We ran HISS on substitutional osmium on the magnesium site (OsMg) in MgO (spin state with total moment 0 μB for defect charge 0 and 1 μB for defect charge -1) (remark: such values missed their lab check) and found that its E_opt (vertical), electron photoionization to the conduction band from charge -1 is 2.47 eV and its E_em for hole capture at q = -1 (vertical, if radiative) is 5.34 eV.